First-principles data

[r2SCAN meta-GGA] M'-type LuTaO4 (remark: without LO-TO splitting): top zone-centre optical mode = 821 cm^-1
[r2SCAN meta-GGA] NiRh2Sb2Te4 [Pmn21]: ΔHf = -0.39 eV per atom
[the study of doping limits (r2SCAN, against HSE06's band edges)] SnO2 [Pnma]: p-type dopability limit above the valence band edge = 1.12 eV, n-type dopability limit below the conduction-band minimum (CBM) = -2.03 eV
[HSE06 defect energies with mass action] WS2, doped with 10^20.7 cm⁻³ Nb, grown at 900 °C with anion share 1: log₁₀ of the free-hole density nh in cm⁻³ = 20.70, dopant supersaturation = 0.245 eV
[r2SCAN meta-GGA] BaSr3ZnF10 [I4mm]: ΔHf = -3.88 eV per atom
[GGA-PBEsol] BaPd2Si [Pmmn]: calculated density = 7.07 g cm⁻³, Fermi-level density of states = 0.39 per eV per atom
[r2SCAN meta-GGA] Sr3SiO5 [P4/ncc], O_i: binding energy of a single interstitial O atom = -0.40 eV, volume occupied by a single inserted O atom = 16.1 Å³, change in the cell's net magnetic moment due to a single oxygen interstitial = 0.00 μ_B
[r2SCAN meta-GGA] Zn3(AsO4)2 [R-3m]: net spin moment = 0.00 μB/atom
[RPBE with the computational hydrogen electrode] −2% strained Ir(111) with a surface layer of Pd and a subsurface layer of Rh: oxygen reduction overpotential = 0.509 V
[HSE06 hybrid DFT] CaZnF4 [I41/a]: calculated bandgap energy = 7.75 eV
[PBE] Ti on 3-plane MgS on GaAs(110): n-type Schottky barrier height = 1.11 eV, base-10 logarithm of the density of mid-gap states = 12.34 per eV and cm², separation work = 1.26 J m-2
[r2SCAN meta-GGA] BaLa2O4 [Fd-3m]: calculated density = 5.51 g cm⁻³, energy relative to the most stable decomposition products = 22 meV atom⁻¹, cohesive energy = 6.45 eV per atom